First-principles data

According to r²SCAN, GaAl3P4 [P-43m] has a centre wavenumber of the strongest Raman band of 323 cm⁻¹, a percentage share of the strongest Raman line in the spectrum's area of 38, a Raman efficiency dS/dΩ of the most intense line of 250 ×10⁻⁹ per cm per sr, a summed Raman efficiency ΣS_i (all peaks) of 650 ×10⁻⁹ per cm per sr and a mean ε∞ of 7.83.